| formula | system | functional | remark | Hf 4f7/2 BE (vs. E_vac of the adsorbate-free surface, one-point calibration to experiment) [eV] |
|---|---|---|---|---|
| surface-hydroxylated m-HfO₂(1̄11) (2.3 OH_t and 2.3 OH_br per nm²) | surface Hf atom (bonded to 6 O, and to F of the adsorbate; 1.6 Å below the adsorbate-free surface's top heavy atom; one of 2 alike) beside intact adsorbed MoF6, at a coverage of 0.76/nm² | HSE06 ΔSCF on r2SCAN+rVV10 geometries | its lab check passed, but had no case like this; partly dissociated, with a bond stretched by over 18%; its calibration, in a metal, may not carry over; less sure for a transition metal in a compound | 21.60 |